First-principles data

RPBE predicts that a single Al adatom on Ta(100) (remark: the same calculation in r2SCAN+rVV10 missed its lab check on metal adatoms) has an energy of adsorption from the free atom (negative for stable adsorption) of -3.817 eV.

RPBE predicts that a lone Zr ad-atom on Rh(110) (remark: the same calculation in r2SCAN+rVV10 missed its lab check on metal adatoms; the adatom is metastable, as it's lower once it enters or rearranges the surface) has an energy of adsorption from the free atom (negative for stable adsorption) of -7.346 eV.

RPBE gives a lone C ad-atom on Os(0001) (remark: not checked against measurements) an energy of adsorption from the free atom (negative for stable adsorption) of -7.317 eV.

r2SCAN+rVV10 gives a lone Y ad-atom on W(100) (remark: this method missed its lab check on metal adatoms; the program warned about an electronic state; the slab's magnetism may be an artefact) an energy of adsorption from the free atom (negative for stable adsorption) of -5.492 eV.

DFT-PBEsol predicts that a single W adatom on two layers of pseudomorphic Zn on Cu(111) (remark: the same calculation in r2SCAN+rVV10 missed its lab check on metal adatoms; the adatom is metastable, as it's lower once it enters or rearranges the surface; functionals disagree on its spin; the added element's arrangement is assumed) has an energy of adsorption from the free atom (negative for stable adsorption) of -3.627 eV.